DFT results

## 4H-SiC, doped with 10^20.15 cm⁻³ Al, grown at 2175 °C with anion share 1
HSE06 defect energies in mass action results
log₁₀(p/cm⁻³): 19.14
log10 of the solid solubility limit in atoms/cm³: 20.28
supersaturation of the dopant: -0.117 eV

## crystal of GaSb with zinc doping of 10^17.3 per cm³, thermally annealed at 700 °C following 700 °C growth at anion share 0.5 under hydrogen at 10^−1 bar
VASP (PBEsol with hybrid band edges) results
log₁₀(p/cm⁻³): 18.52
acceptor ionisation energy: 0.0107 eV
base-10 logarithm of the compensating charge per cubic centimeter: 15.44
supersaturation of the dopant: -1.01 eV

## B-doped Si with a doping level of 10^20.41 cm⁻³ and a growth temperature of 1200 °C
VASP (PBEsol) results
log₁₀(p/cm⁻³): 20.41
acceptor ionisation energy: 0.0263 eV
supersaturation of the dopant: 0.0808 eV

## crystal of GaAs with beryllium doping of 10^19.08 per cm³, thermally annealed at 475 °C following 800 °C growth at anion share 0.7 under hydrogen at 10^−1 bar
VASP (PBEsol with hybrid band edges) results
log₁₀(p/cm⁻³): 19.08
acceptor ionisation energy: 0.0202 eV
base-10 logarithm of the compensating charge per cubic centimeter: 16.48
supersaturation of the dopant: -0.496 eV

## Nb-doped (10^20.05 cm⁻³) MoSe$_2$ alloyed with 5% MoS$_2$ and grown at 1100 °C with an anion share of 0.5
VASP (PBEsol with hybrid band edges) results
log₁₀(p/cm⁻³): 19.13
acceptor ionisation energy: 0.149 eV
log10 of the solid solubility limit in atoms/cm³: 20.74
supersaturation of the dopant: -0.535 eV

## CuAlS$_2$ doped to 10^15 cm⁻³ with zinc and prepared at a growth temperature of 500 °C, a copper share of 1 and an anion share of 1
VASP (PBEsol) results
log₁₀(p/cm⁻³): 19.61
acceptor ionisation energy: 0.215 eV
base-10 logarithm of the compensating charge per cubic centimeter: 13.42
supersaturation of the dopant: -0.891 eV

## GaSe, doped with 10^17.8 cm⁻³ Cd, grown at 860 °C with anion share 1
VASP (PBEsol with hybrid band edges) results
log₁₀(p/cm⁻³): 16.53
base-10 logarithm of the compensating charge per cubic centimeter: 17.19
log10 of the solid solubility limit in atoms/cm³: 17.80
supersaturation of the dopant: 0.000921 eV

## In-doped Si with a doping level of 10^15.3 cm⁻³ and a growth temperature of 1100 °C
VASP (PBEsol with hybrid band edges) results
log₁₀(p/cm⁻³): 15.29
acceptor ionisation energy: 0.0977 eV
base-10 logarithm of the compensating charge per cubic centimeter: 12.22
supersaturation of the dopant: -0.539 eV

## Na-doped (10^19.6 cm⁻³) SnSe alloyed with 20% SnS and grown at 550 °C with an anion share of 1
VASP (PBEsol) results
log₁₀(p/cm⁻³): 20.17
base-10 logarithm of the compensating charge per cubic centimeter: 13.74
log10 of the solid solubility limit in atoms/cm³: 20.67
supersaturation of the dopant: -0.337 eV

## lithium-doped ZnTe containing 3 mol% MgTe, with a dopant concentration of 10^15.5 cm⁻³, after growth in 10^0 bar of hydrogen at 800 °C and anion share 0.55 followed by annealing at 450 °C
VASP (PBEsol) results
log₁₀(p/cm⁻³): 18.29

## GaSb:Mg ([Mg] = 10^19.62 cm⁻³, growth temperature 400 °C, anion share 0.5)
VASP (PBEsol) results
log₁₀(p/cm⁻³): 19.62
base-10 logarithm of the compensating charge per cubic centimeter: 13.26
supersaturation of the dopant: 0.0393 eV

## 4H-SiC, doped with 10^19.9 cm⁻³ Al, grown at 2000 °C with anion share 1
Our DFT code (r2SCAN) results
log₁₀(p/cm⁻³): 19.25
base-10 logarithm of the compensating charge per cubic centimeter: 14.78
supersaturation of the dopant: -0.565 eV

## MoS$_2$:Nb ([Nb] = 10^19 cm⁻³, growth temperature 700 °C, anion share 0.6)
VASP (PBEsol with hybrid band edges) results
log₁₀(p/cm⁻³): 17.83
supersaturation of the dopant: -0.424 eV

## CuI, doped with 10^15.1 cm⁻³ Li and 10^15 cm⁻³ Cd, grown at 100 °C with anion share 0.75
VASP (PBEsol with hybrid band edges) results
log₁₀(p/cm⁻³): 18.15
acceptor ionisation energy: 0.150 eV
log10 of the solid solubility limit in atoms/cm³: 20.87
supersaturation of the dopant: -0.239 eV

## WS$_2$:Nb ([Nb] = 10^18 cm⁻³, growth temperature 900 °C, anion share 0.65)
VASP (PBEsol) results
log₁₀(p/cm⁻³): 17.55
supersaturation of the dopant: -1.22 eV

## crystal of SnS with sodium doping of 10^17.6 per cm³, thermally annealed at 275 °C following 295 °C growth at anion share 1 under hydrogen at 10^−2.5 bar
VASP (PBEsol) results
remark: hydrogen from H2 or its compound with the anion, whichever gives it the lower chemical potential
log₁₀(p/cm⁻³): 18.92
supersaturation of the dopant: -0.450 eV

## Si–10% Ge alloy with Ga and Sn concentrations of 10^19.5 and 10^20 cm⁻³ respectively, grown at 900 °C and a hydrogen partial pressure of 10^0 bar
VASP (PBEsol with hybrid band edges) results
log₁₀(p/cm⁻³): 19.50
acceptor ionisation energy: 0.0396 eV
base-10 logarithm of the compensating charge per cubic centimeter: 14.51
supersaturation of the dopant: -0.0316 eV

## BAs, doped with 10^19.1 cm⁻³ Be, grown at 900 °C with anion share 0.5
VASP (PBEsol with hybrid band edges) results
log₁₀(p/cm⁻³): 19.10
acceptor ionisation energy: 0.0474 eV
log10 of the solid solubility limit in atoms/cm³: 19.22
supersaturation of the dopant: -0.0575 eV

## GaAs with 20% GaP, doped with 10^19.3 cm⁻³ Be, grown at 1000 °C with anion share 0.57 and 10^−1 bar of hydrogen, annealed at 550 °C
Our DFT code (r2SCAN) results
log₁₀(p/cm⁻³): 19.30
supersaturation of the dopant: -0.830 eV

## Si with 35% Ge, doped with 10^19.4 cm⁻³ Ga, grown at 400 °C
Our DFT code (r2SCAN) results
log₁₀(p/cm⁻³): 19.40
acceptor ionisation energy: 0.0288 eV
supersaturation of the dopant: -0.0582 eV

## Si with 5% Ge, doped with 10^16.1 cm⁻³ In, grown at 700 °C
HSE with exchange set by host (25% Si, 33% Ge) results
log₁₀(p/cm⁻³): 16.01
acceptor ionisation energy: 0.126 eV

## CuScO$_2$ doped to 10^18 cm⁻³ with magnesium and prepared at a growth temperature of 510 °C, a copper share of 1 and an anion share of 0.45
HSE06 defect energies in mass-action equilibrium results
log₁₀(p/cm⁻³): 17.32
base-10 logarithm of the compensating charge per cubic centimeter: 13.23
supersaturation of the dopant: -0.0554 eV

## Ge, doped with 10^19.88 cm⁻³ Ga, grown at 700 °C
VASP (PBEsol with hybrid band edges) results
log₁₀(p/cm⁻³): 19.88
acceptor ionisation energy: 0.00817 eV
log10 of the solid solubility limit in atoms/cm³: 20.49
supersaturation of the dopant: -0.356 eV

## WSe$_2$:Nb ([Nb] = 10^20.7 cm⁻³, growth temperature 650 °C, anion share 0.3)
VASP (PBEsol) results
log₁₀(p/cm⁻³): 20.70
acceptor ionisation energy: 0.0789 eV
supersaturation of the dopant: -0.135 eV

## diamond (C), doped with 10^18.25 cm⁻³ B, grown at 1410 °C
VASP (PBEsol with hybrid band edges) results
log₁₀(p/cm⁻³): 15.87
log10 of the solid solubility limit in atoms/cm³: 19.16
supersaturation of the dopant: -0.531 eV

## GaAs, doped with 10^20.3 cm⁻³ Zn, grown at 900 °C with anion share 0.3
VASP (PBEsol with hybrid band edges) results
log₁₀(p/cm⁻³): 20.03
log10 of the solid solubility limit in atoms/cm³: 19.82
supersaturation of the dopant: 0.150 eV

## BP:Be ([Be] = 10^19.7 cm⁻³, growth temperature 1100 °C, anion share 0.29)
HSE (25% exact exchange, 33% in cubic BN) defect energies in mass action results
log₁₀(p/cm⁻³): 19.69
log10 of the solid solubility limit in atoms/cm³: 19.08
supersaturation of the dopant: 0.355 eV

## Be-doped (10^19.5 cm⁻³) GaAs alloyed with 32% AlAs and grown at 900 °C with an anion share of 0.5
VASP (PBEsol) results
log₁₀(p/cm⁻³): 19.50
base-10 logarithm of the compensating charge per cubic centimeter: 14.37
log10 of the solid solubility limit in atoms/cm³: 20.59
supersaturation of the dopant: -0.521 eV

## GaP, doped with 10^19.5 cm⁻³ Zn, grown at 1000 °C with anion share 0.55
VASP (PBEsol with hybrid band edges) results
log₁₀(p/cm⁻³): 19.37
acceptor ionisation energy: 0.0451 eV
supersaturation of the dopant: -0.134 eV

## GaAs:Zn ([Zn] = 10^19.3 cm⁻³, growth temperature 1000 °C, anion share 0.65)
VASP (PBEsol with hybrid band edges) results
log₁₀(p/cm⁻³): 19.30
acceptor ionisation energy: 0.0223 eV
log10 of the solid solubility limit in atoms/cm³: 20.52
supersaturation of the dopant: -0.575 eV

## Na-doped (10^17 cm⁻³) CdTe alloyed with 8% MgTe and grown at 800 °C with an anion share of 0.65
VASP (PBEsol with hybrid band edges) results
log₁₀(p/cm⁻³): 16.13
acceptor ionisation energy: 0.0633 eV
log10 of the solid solubility limit in atoms/cm³: 20.26
supersaturation of the dopant: -0.599 eV

## ZnTe co-doped with 10^20.6 cm⁻³ As and 10^20.5 cm⁻³ In and grown at 1000 °C with an anion share of 0.25
VASP (PBEsol) results
log₁₀(p/cm⁻³): 19.91
log10 of the solid solubility limit in atoms/cm³: 20.78
supersaturation of the dopant: -0.185 eV